Calculated properties

Q: What does hybrid DFT (HSE06) give for Cu substituting for Ti (Cu_{Ti}) in macedonite (lead titanium oxide) (remark: this charge state isn't settled)?
A: The dNN(Cu–O) at q = -3 is 2.00 Å and the displacement of Cu from the lattice site in charge state -3 is 0.32 Å.

Q: What does hybrid DFT (HSE06) give for interstitial Cu in Dy2O3 [Ia-3]?
A: The dNN(Cu–O) at q = +3 is 2.08 Å, the dNN(Cu–O) at q = +2 is 2.00 Å, the dNN(Cu–O) at q = +1 is 1.91 Å and the dNN(Cu–O) at q = -1 is 2.10 Å.

Q: What does DD-RSH-CAM give for Cu substituting for Li (Cu_{Li}) in trigonal lithium metaniobate?
A: The dNN(Cu–O) at q = +1 is 2.01 Å, the displacement of Cu from the lattice site in charge state +1 is 0.10 Å, the dNN(Cu–O) at q = 0 is 2.04 Å, the displacement of Cu from the lattice site in charge state 0 is 0.58 Å, the dNN(Cu–O) at q = -1 is 2.04 Å and the displacement of Cu from the lattice site in charge state -1 is 0.61 Å.

Q: What does DD-RSH-CAM give for an interstitial Cu atom (Cuᵢ) in HfZrO₄ (hafnium zirconate) [#65] (remark: this charge state isn't settled)?
A: The dNN(Cu–O) at q = +3 is 1.85 Å, the dNN(Cu–O) at q = +2 is 1.85 Å, the dNN(Cu–O) at q = +1 is 2.00 Å and the dNN(Cu–O) at q = 0 is 2.00 Å.

Q: What does hybrid DFT (HSE06) give for Cu on Ga's site in alpha-Ga2O3 [R-3c]?
A: The dNN(Cu–O) at q = -1 is 1.96 Å, the displacement of Cu from the lattice site in charge state -1 is 0.04 Å, the dNN(Cu–O) at q = -2 is 1.95 Å and the displacement of Cu from the lattice site in charge state -2 is 0.58 Å.

Q: What does DD-RSH-CAM give for Cu substituting for Ge (Cu_{Ge}) in rutile germanium oxide (remark: this charge state isn't settled)?
A: The dNN(Cu–O) at q = +1 is 1.92 Å, the displacement of Cu from the lattice site in charge state +1 is 0.01 Å, the dNN(Cu–O) at q = 0 is 1.88 Å, the displacement of Cu from the lattice site in charge state 0 is 0.07 Å, the dNN(Cu–O) at q = -1 is 1.93 Å and the displacement of Cu from the lattice site in charge state -1 is 0.00 Å.

Task: estimate the DFT (r2SCAN) result for an interstitial Cu atom (Cuᵢ) in cassiterite (tin(IV) oxide) (remark: this charge state isn't settled).
Answer: dNN(Cu–O) at q = +3 1.88 Å

Task: estimate the DFT (r2SCAN) result for Cu substituting for Zr (Cu_{Zr}) in monoclinic zirconium oxide [#14].
Answer: dNN(Cu–O) at q = +3 1.79 Å, displacement of Cu from the lattice site in charge state +3 0.89 Å, dNN(Cu–O) at q = +2 1.80 Å, displacement of Cu from the lattice site in charge state +2 0.68 Å, dNN(Cu–O) at q = +1 1.81 Å and displacement of Cu from the lattice site in charge state +1 0.67 Å

Q: What does hybrid DFT (HSE06) give for Cu substituting for Ba (Cu_{Ba}) in tetragonal perovskite barium titanium oxide (remark: the perfect host is probably unstable at 0 K)?
A: The dNN(Cu–O) at q = +1 is 1.83 Å, the displacement of Cu from the lattice site in charge state +1 is 1.52 Å, the dNN(Cu–O) at q = 0 is 1.95 Å, the displacement of Cu from the lattice site in charge state 0 is 1.40 Å, the dNN(Cu–O) at q = -1 is 2.17 Å and the displacement of Cu from the lattice site in charge state -1 is 1.02 Å.

Task: estimate the DFT (r2SCAN) result for Cu substituting for Ta (Cu_{Ta}) in B-tantalum(V) oxide [#15].
Answer: dNN(Cu–O) at q = +3 1.87 Å, displacement of Cu from the lattice site in charge state +3 0.55 Å, dNN(Cu–O) at q = +1 1.80 Å, displacement of Cu from the lattice site in charge state +1 0.45 Å, dNN(Cu–O) at q = -3 1.90 Å and displacement of Cu from the lattice site in charge state -3 0.09 Å

Task: estimate the DFT (r2SCAN) result for an interstitial Cu atom (Cuᵢ) in sinoite (disilicon dinitride oxide) (remark: this charge state isn't settled).
Answer: dNN(Cu–O) at q = -2 2.16 Å and dNN(Cu–Si) at q = -3 2.32 Å

Task: estimate the hybrid DFT (HSE06) result for an interstitial Cu atom (Cuᵢ) in alpha-aluminium oxide [#167] (remark: this charge state isn't settled).
Answer: dNN(Cu–O) at q = -2 2.02 Å